First-principles data

At the DFT-PBE level, the (100) surface plane of HfGeO4 [No. 65] (13.1 Å thin film) (remark: doubtful: it includes the strain energy of another functional's geometry) shows a specific surface energy of 0.8 J/m^2.

At the WC level, the (100) surface of BaPtSi3 [I4mm] (8.8 Å film) (remark: doubtful: it includes the strain energy of another functional's geometry) shows a specific surface energy of 1.0 J/m^2.

At the SevenNet-l3i5 (machine-learned potential) level, the (110) surface plane of ordered Ba0.5Sr0.5O [No. 123] (5.4 Å thin film) shows a specific surface energy of 0.3 J/m^2.

According to DFT-PBEsol, the (100) surface of Nb4CN2 [I-4m2] (4.4 Å film) has a specific surface energy of 1.9 J/m^2.